First-principles data

[r2SCAN] CO2 (Fm-3m): density of electronic states g(E) within roughly 0.4 eV on either side of the Fermi level = 0.625 states/eV per atom
[r2SCAN+rVV10] cubic Mg4Au8Al3Si (#221): density of electronic states g(E) within roughly 0.4 eV on either side of the Fermi level = 0.272 states/eV per atom
[BEEF-vdW] trigonal BaSrCr4O8 (#162): density of electronic states g(E) within roughly 0.4 eV on either side of the Fermi level = 0.429 states/eV per atom, degree of spin polarisation around EF = 96.41 %, maximum spin magnetic moment on a single atom = 2.756 μB
[TPSS] monoclinic TaTiSn2Se8 (#12): density of electronic states g(E) within roughly 0.4 eV on either side of the Fermi level = 0.396 states/eV per atom
[HSE06] cubic HfZr3Co4Pt4In4 (#215), spins tetrahedral: density of electronic states g(E) within roughly 0.4 eV on either side of the Fermi level = 0.170 states/eV per atom, maximum spin magnetic moment on a single atom = 1.901 μB
[WC] triclinic Cd6TeSe5 (#1): density of electronic states g(E) within roughly 0.4 eV on either side of the Fermi level = 0.075 states/eV per atom
[vdW-DF-cx] Zr4MoGe3 (I4/mcm): density of electronic states g(E) within roughly 0.4 eV on either side of the Fermi level = 0.626 states/eV per atom
[PBEsol] orthorhombic BaCu4Se3 (#63): density of electronic states g(E) within roughly 0.4 eV on either side of the Fermi level = 0.090 states/eV per atom
[rev-vdW-DF2] monoclinic WV2MoSe8 (#8): density of electronic states g(E) within roughly 0.4 eV on either side of the Fermi level = 0.447 states/eV per atom
[WC] hexagonal Nb2VMn3 (#194), spins 120° order (remark: doubtful): density of electronic states g(E) within roughly 0.4 eV on either side of the Fermi level = 1.473 states/eV per atom, maximum spin magnetic moment on a single atom = 0.001 μB, energy difference ΔE with respect to the FM-initialised solution = 5.007 meV per Mn atom
[PBEsol] monoclinic Lu2TiNbO7 (#8): density of electronic states g(E) within roughly 0.4 eV on either side of the Fermi level = 0.323 states/eV per atom, degree of spin polarisation around EF = 42.26 %, maximum spin magnetic moment on a single atom = 0.425 μB
[r2SCAN+rVV10] trigonal Zr5Se8Te2 (#156), -3% biaxial strain in the (0001) plane: density of electronic states g(E) within roughly 0.4 eV on either side of the Fermi level = 0.199 states/eV per atom, energy relative to the unstrained structure = 19.78 meV per atom, mean biaxial stress (tension positive) = -3.848 GPa
[r2SCAN] monoclinic Hf4Pt2In5 (#10), -2.25% biaxial strain in the (001) plane, other dimensions held: density of electronic states g(E) within roughly 0.4 eV on either side of the Fermi level = 0.463 states/eV per atom, energy relative to the unstrained structure = 16.50 meV per atom, mean biaxial stress (tension positive) = -5.507 GPa
[HSE06] VMoB3 (Amm2), Amm2 order with 39% unlike pairs: density of electronic states g(E) within roughly 0.4 eV on either side of the Fermi level = 0.291 states/eV per atom
[HISS] orthorhombic LaY2O4 (#63) (remark: doubtful: the average over energy may be far from the value at the Fermi level itself, and can even change the other way): density of electronic states g(E) within roughly 0.4 eV on either side of the Fermi level = 0.125 states/eV per atom
[r2SCAN] tetragonal Ni8B3C (#89): density of electronic states g(E) within roughly 0.4 eV on either side of the Fermi level = 0.596 states/eV per atom
[r2SCAN] monoclinic Ge6Si5C5 (#8): density of electronic states g(E) within roughly 0.4 eV on either side of the Fermi level = 0.216 states/eV per atom
[PBEsol] orthorhombic Fe2Ni5Pd5 (#47), Pmmm order with 67% unlike pairs: density of electronic states g(E) within roughly 0.4 eV on either side of the Fermi level = 0.993 states/eV per atom, degree of spin polarisation around EF = -54.30 %, maximum spin magnetic moment on a single atom = 3.109 μB
[LDA] monoclinic AgGe2Te3 (#15), +1% biaxial strain in the (010) plane: density of electronic states g(E) within roughly 0.4 eV on either side of the Fermi level = 0.459 states/eV per atom
[rMS-RPBEl] rhombohedral FeCu2Al4 (#166), R-3m order with 50% unlike pairs (remark: doubtful: the average over energy may be far from the value at the Fermi level itself, and can even change the other way): density of electronic states g(E) within roughly 0.4 eV on either side of the Fermi level = 0.412 states/eV per atom
[r2SCAN] monoclinic Ni2F5 (#15): density of electronic states g(E) within roughly 0.4 eV on either side of the Fermi level = 0.389 states/eV per atom, degree of spin polarisation around EF = 44.77 %, maximum spin magnetic moment on a single atom = 1.381 μB
[rev-vdW-DF2] orthorhombic Nb2TiMoSe8 (#25): density of electronic states g(E) within roughly 0.4 eV on either side of the Fermi level = 0.684 states/eV per atom
[mBEEF] tetragonal LaMnPtGe2 (#119): density of electronic states g(E) within roughly 0.4 eV on either side of the Fermi level = 0.405 states/eV per atom, maximum spin magnetic moment on a single atom = 3.873 μB
[r2SCAN] monoclinic Zr2Ti2Si3GeTe4 (#6): density of electronic states g(E) within roughly 0.4 eV on either side of the Fermi level = 0.222 states/eV per atom
[PBEsol] UPdBi2 (P4/nmm): density of electronic states g(E) within roughly 0.4 eV on either side of the Fermi level = 1.907 states/eV per atom, maximum spin magnetic moment on a single atom = 2.059 μB
[HSE06] Pd9AuSn2 (P4/mmm): density of electronic states g(E) within roughly 0.4 eV on either side of the Fermi level = 0.452 states/eV per atom, shear modulus (VRH average) = 43.20 GPa, modulus of elasticity (Hill average) = 119.1 GPa, elastic constant C11 = 196.4 GPa, elastic constant C12 = 149.8 GPa, elastic constant C13 = 142.9 GPa
[HSE06] tetragonal Ti2NbSn (#131): density of electronic states g(E) within roughly 0.4 eV on either side of the Fermi level = 0.642 states/eV per atom, degree of spin polarisation around EF = -12.27 %, maximum spin magnetic moment on a single atom = 0.940 μB
[r2SCAN+SOC] tetragonal Sr2PtAuGa12 (#139): density of electronic states g(E) within roughly 0.4 eV on either side of the Fermi level = 0.267 states/eV per atom
[LAK] tetragonal W4CoP (#124): density of electronic states g(E) within roughly 0.4 eV on either side of the Fermi level = 0.403 states/eV per atom
[rev-vdW-DF2] trigonal HfSnTe4 (#164), at 4 GPa: density of electronic states g(E) within roughly 0.4 eV on either side of the Fermi level = 0.432 states/eV per atom
[r2SCAN] Ru2PO5 (I41/amd): density of electronic states g(E) within roughly 0.4 eV on either side of the Fermi level = 0.174 states/eV per atom
[PBEsol] orthorhombic Pt5Ga3 (#55): density of electronic states g(E) within roughly 0.4 eV on either side of the Fermi level = 0.300 states/eV per atom